Computed values

[r2SCAN meta-GGA] YSc4GaN6 [P2/m], neutral N vacancy (site 1 of 4), 24-atom cell, from the pure elements: formation energy = 3.07 eV
[DFT-LDA] epsilon-nickel nitride, phosphorus substitutional on nitrogen (PN), on 1 of 6 sublattice sites: D(E) averaged from about 0.4 eV below to about 0.4 eV above E_F = 0.686 states/eV per atom
[HSEsol] ferroelectric orthorhombic zirconia (110) surface, 3.6 Å thin film (remark: doubtful: it includes the strain energy of another functional's geometry): E_surf = 1.22 J/m^2; vs measured: ZrO2 (amorphous): mean surface energy 0.5 J/m² (surface in air, drop solution calorimetry)
[DFT (PBEsol)] CrRu3 (0001) surface [P63/mmc, No. 194], 8.4 Å thin film: E_vac − E_F = 4.89 eV
[DFT (PBEsol)] BaZnTiSe4 [P4/nbm], (101) surface, 9.6 Å film: electron affinity χ = 3.79 eV
[r2SCAN meta-GGA] VSe5, titanium substitutional on vanadium (Ti_V) in a sheet, on 1 of 6 sublattice sites: degree of spin polarisation around E_F = 31.44 %, cell spin magnetic moment = 4.97 μ_B, largest single-site spin moment (m_max) = 1.307 μ_B
[DFT (PBEsol)] LaPt4Zn [F-43m, No. 216], nickel substitutional on platinum (NiPt), on 1 of 16 sublattice sites: substitution energy = 0.43 eV
[HSE06 hybrid DFT] CoCu2Al [R3m], (11-20) surface, 7.8 Å film: D(E) averaged from about 0.2 eV below to about 0.2 eV above E_F = 0.224 states/eV per atom, degree of spin polarisation around E_F = 2.32 %, largest single-site spin moment (m_max) = 1.985 μ_B